Calculations on HZO [P-421m, #113] with DFT-PBE yield a directionally averaged hole effective mass (harmonic mean) of 2.035 mₑ.